At the r2SCAN+rVV10 level, Cs2Gd2Bi2S (I4/mmm) shows a mean Bader basin volume (Cs) of 43.9 Å³, a mean Bader basin volume (Gd) of 20.1 Å³, a mean Bader basin volume (Bi) of 58.9 Å³ and a mean Bader basin volume (S) of 28.0 Å³.